Computed values

Calculations on the band of the torsion of OH bonded to Si (one mode per cell) at the reacting site before the step O-HfCl3* + NH3 → O-HfCl2(NH2)* + HCl (earlier: HfCl4 binds at O-H and loses Cl as HCl) on alpha-cristobalite SiO2 (101) surface carrying 4.9 × 10¹⁴ single silanols/cm² (A_cell = 1.6 nm²) with r2SCAN+rVV10 (remark: not checked against measurements) yield a surface-normal component of the infrared intensity per cell of 3.4 km/mol.
With rev-vdW-DF2//r2SCAN+rVV10, we obtain for the reaction GaCl3 → GaCl2* + Cl* at a full inhibitor layer of (dimethylamino)trimethylsilane (bound by SiMe3(NMe2) → SiC5H14N* + ½ H2; 2.0 per nm²) on bare Mo(110) (1.54 nm² cell) (remark: not checked against measurements; other bonds change too; the inhibitors move aside, over an unknown barrier) a ΔE_rxn (separated reactants → adsorbed products) of -4.11 eV.
With r2SCAN+rVV10, we obtain for a freestanding (011)-oriented HfO2 thin film 8 cation layers thick, cut from the ferroelectric orthorhombic Pca2_1 phase (polar direction c, 37 Å² surface cell with 1 H⁺ attached to the negative face and 1 NH2⁻ to the positive face) (remark: not checked against measurements) a cation sublattice layer spacing L1–L2 (L1 at the positive face of the polarization P) of 1.375 Å, a cation sublattice layer spacing L2–L3 (L1 at the positive face of the polarization P) of 1.973 Å, a cation sublattice layer spacing L3–L4 (L1 at the positive face of the polarization P) of 1.720 Å, a cation sublattice layer spacing L4–L5 (L1 at the positive face of the polarization P) of 1.821 Å, a cation sublattice layer spacing L5–L6 (L1 at the positive face of the polarization P) of 1.737 Å and a cation sublattice layer spacing L6–L7 (L1 at the positive face of the polarization P) of 1.861 Å.
Calculations on antipolar orthorhombic (Pbca) HfO2 with Al on 12.5% of the cation sites and compensating vacancies on 3.12% of the O sites, with the dopants filling adjacent cation planes in turn, normal to the polar phase's a axis (Hf28Al4O62 periodic cell, no epitaxial constraint, relaxed lattice) with HSE06 on r2SCAN+rVV10 geometries (remark: not checked against measurements) yield an energy difference from the polar Pca2_1 phase, E − E(Pca2_1) of 17.9 meV per formula unit.
Calculations on the reaction RhI3* → RhI2* + I* on Al/Rh-terminated RhAl(110) with optB88-vdW//rev-vdW-DF2 (remark: the same calculation in rev-vdW-DF2 missed its lab check) yield an intrinsic activation energy of the surface step, from the adsorbed reactant of 0.06 eV and a saddle-point energy with respect to the gaseous reactant of -5.99 eV.
With HSE06 on r2SCAN+rVV10 geometries, we obtain for aluminum-doped ZrO2 in the polar Pca2_1 phase, Al on 6.25% of cation sites with compensating V_O on 1.56% of O sites ((001) thin film, in-plane biaxial strain -1%, one Zr30Al2O63 quasirandom supercell, homogeneous ferroelectric switching along the Pbcm path in which O²⁻ penetrates the cation planes) a calculated VBM–CBM gap (at the transition state) of 4.9 eV.
Calculations on Mo(CO)6 adsorbed on a full inhibitor layer of benzotriazole (bound by benzotriazole + OH* → C6H4N3* + H2O; 3.6 per nm²), less one molecule per cell, on amorphous Al2O3 with 7.2 OH per nm² (1.11 nm² cell) with HSE06-D3(BJ)//r2SCAN+rVV10 (remark: not checked against measurements; includes a rearrangement of the surface; one patch of a glass that a learned potential made; the slab has a lower form) yield a ΔE_ads for the molecularly adsorbed state (negative = stable) of -0.83 eV.
Calculations on the reaction [C2H3O2]* + Hf(NO3)4 → NO3* + [C2H3O2]Hf(NO3)3 at a full inhibitor layer of acetic acid (bound by AcOH + NH2* → C2H3O2* + NH3; 4.3 per nm²), less one molecule per cell, on a-Si3N4 with 4.3 NH2/nm² and 4.3 NH/nm² (slab cell with a surface area of 1.16 nm²) with ωB97M-V//r2SCAN+rVV10 (remark: not checked against measurements; its edge-sharing tetrahedra may be unusually reactive; one patch of a glass that a learned potential made; the slab has a lower form) yield a ΔE_rxn (separated reactants → adsorbed products) of -0.82 eV and a reaction energy from the separated reactants to the separated products of 0.03 eV.
Calculations on one Li atom on free-standing pristine graphene with rev-vdW-DF2 on r2SCAN+rVV10 geometries (remark: not checked against measurements) yield an energy barrier for passing through the monolayer from the landing site of 7.52 eV.
With ωB97M-V/SMD//B3LYP-D4 with no outer waters, we obtain for [HfCl(OH)(H2O)6]²⁺(aq) (spin singlet, dodecahedral coordination) a highest occupied molecular orbital (HOMO) energy of -10.715 eV, an E(LUMO) (may correspond to a diffuse state) of 0.337 eV, a gas-to-solution transfer energy (continuum solvent model) of -984.1 kJ mol⁻¹ and a molecular dipole moment referenced to the center of mass of 15.74 D.
Calculations on oxygen vacancy near the interface of (0001)-oriented Al0.25Ga0.75N with Al2O3 (3.0 Å from the Ga-face Al0.25Ga0.75N (0001) interface (interface 1) into the amorphous Al2O3, bonded to 4 Al) with hybrid DFT (HSE06) (remark: one site in one model; this method missed its lab check) yield a one third of the trace of the 27Al hyperfine tensor A, atom with the most spin, charge state +1 of 181.2 MHz.
Calculations on one H2O molecule in hydrogenated amorphous silicon nitride (SiN:H) with 20% H (modelled as Si44N62H26) (at one cell's bottleneck, centred 0.76 Å from the nearest atom of the undisturbed glass, closest contact H to H 1.76 Å) with r2SCAN+rVV10 (remark: not checked against measurements; the glass is a bond-switching model; for the intact gas, which may also react with the glass; the gas reacts beyond the saddle) yield an activation energy of permeability (peak of the lowest-barrier path across the glass, gas-phase reference) of 2.64 eV, a diffusion barrier (highest point on the lowest-barrier path through the glass, relative to the lowest-energy site) of 3.54 eV and a zero-point vibrational energy correction to the permeation barrier height of 0.13 eV.
With rev-vdW-DF2, we obtain for CH2CHC(O)CHCC adsorbed on the Rh (211) facet (remark: this method missed its lab check) an E_f [CH4(g)/H2O(g)/H2(g) reference] of 5.78 eV.
Calculations on the intermediate in the aqueous cleavage of the Si-Ge bond of Si(OSiH3)(GeH3)2-GeH3 (a cluster model of SiGe under its native oxide) by water (3 further explicit waters, in pure water, direct path with no adduct; at this point: with the bond broken and a new group on the center) with B3LYP-D4/C-PCM yield a length of the Si–Ge bond to the leaving group of 4.108 Å.
With hybrid DFT (HSE06), we obtain for Au on Si's site next to N on Si's site in diamond cubic Si (Fd-3m) (charge -1, spin 1/2, about Cs symmetry, nucleus: Si with 4 Si at 2.36 Å, 5.87 Å from the atom with the most spin, mean of 2 alike) a site spin magnetisation (Voronoi-cell integration) of 0.014 electrons, a s-projected spin magnetization within the atom's PAW sphere of 0.001 electrons and a local p-channel spin population (PAW-sphere projection) of 0.005 electrons.
Calculations on a Cl atom (bonded to Si, and to Ti of the surface) of intact adsorbed SiMe3Cl on bare, unpassivated (100) TiN (at a coverage of 0.86/nm²) with r2SCAN ΔSCF on r2SCAN+rVV10 geometries (remark: not checked against measurements; at best metastable, as a reacted form is lower) yield an initial-state part of the Cl 2p3/2 shift (relative to Cl bonded to Si in gaseous SiMe3Cl, after adding the adsorbate-free surface's work function) of 0.85 eV.
With DFT (r2SCAN), we obtain for an As dangling bond (backed by one Al, one Ga and one In) with added Cl near the interface of Al2O3 on As-terminated In0.5Ga0.5As(001) (within In0.5Ga0.5As at 0.8 Å from interface 2, formed by Al2O3 and the lower In0.5Ga0.5As(001) surface terminated by arsenic) (remark: one site in one model; the defect moves or rebonds away from this site; the site was built around H, so may be tight; a lower structure may be missing; the passivant doesn't stay bonded at the defect; includes a wider rearrangement of the stack; not checked against measurements) an energy of reaction for passivation, with the atomic chemical potential fixed by Cl2 molecules and EF at the centre of the In0.5Ga0.5As band gap (negative if energy is released) of -1.70 eV and a passivation reaction energy (negative if exothermic) from HCl, releasing 1/2 H2 (Fermi level at mid-gap of In0.5Ga0.5As) of -0.73 eV.
With DFT (LDA), we obtain for Pca2_1 HfO2:Sn with 6.25% Sn on the cation sublattice and 1.56% uncompensated O vacancies on the O sublattice (zero stress, single Hf30Sn2O63 SQS, single domain, axis 1 ∥ long axis, axis 3 ∥ P (fluorite reference)) (remark: not checked against measurements) a piezoelectric strain coefficient d33 of -2.3 pm/V, a piezoelectric strain coefficient d31 of -2.2 pm/V, a piezoelectric strain coefficient d32 of -2.2 pm/V, a piezoelectric strain coefficient d15 of -2.2 pm/V, a piezoelectric strain coefficient d24 of 7.4 pm/V and a thin-film piezoelectric coefficient d33,f along c, substrate-clamped of -3.73 pm/V.
With r2SCAN+rVV10, we obtain for Al-doped monoclinic Hf0.5Zr0.5O2 (P21/c) with Al on 12.5% of cation sites and charge-compensating vacancies on 3.12% of O sites (in-plane lattice fixed to the polar phase's (111) plane at -2% biaxial strain, most stable orientation of this phase, one Hf14Zr14Al4O62 special quasirandom structure) (remark: the monoclinic phase is strongly distorted) an average dynamical charge of Al, Born (transverse) of 3.24 e, an average dynamical charge of Hf, Born (transverse) of 5.07 e, an average dynamical charge of Zr, Born (transverse) of 5.15 e and an average dynamical charge of O, Born (transverse) of -2.52 e.
With rev-vdW-DF2//r2SCAN+rVV10, we obtain for the reaction In(CH3)3(g) + NH2* → NH(In(CH3)2)* + CH4(g) (exchange with a surface group; the two bonds swap partners) at a surface Ga atom on otherwise adsorbate-free GaN(10-10) surface (with an H-terminated N neighbour, 1.32 nm² supercell) (remark: not checked against measurements; other bonds change too) a reaction energy from separated reactants to separated products of -2.14 eV, an E_rxn with the gaseous product still adsorbed, relative to the separated reactants of -2.21 eV and a desorption energy of the gaseous product of 0.08 eV.
Calculations on vacant O site in amorphous Ga–Zn oxide (Ga:Zn = 2:1) with hybrid DFT (HSE06) (remark: a learned potential made the glass; probably too shallow; leaves out levels buried in the valence band) yield a standard deviation across sites of the occupied Kohn–Sham defect state energy, in the 0 charge state of 0.37 eV.
Calculations on B_i in amorphous Ti42C17N41 (atom relaxed after insertion at the largest voids, unweighted mean over sites) with PBEsol on r2SCAN geometries (remark: not checked against measurements; a learned potential made the glass) yield a dissolution energy relative to bulk B of -0.39 eV.
With ωB97M-V//ωB97X-D3(BJ), we obtain for the gas-phase dissociation InMe2(NMe2)⁺ → InMe2 + NMe2⁺ (remark: not checked against measurements; a ground state's spin is unsure; the ion is taken intact, though it has a lower isomer) a reaction energy for dissociation at 0 K of 4.56 eV.
Calculations on the formation of CH3SiH(CH3)SiH3 from SiH2(CH3)2 and SiH2 via gas-phase insertion with ωB97M-V//ωB97X-D3(BJ) yield an Eckart tunnelling factor κ at 100 °C for the highest TS of 1, an Eckart tunnelling factor κ at 200 °C for the highest TS of 1, an Eckart tunnelling factor κ at 300 °C for the highest TS of 1 and an Eckart tunnelling factor κ at 400 °C for the highest TS of 1.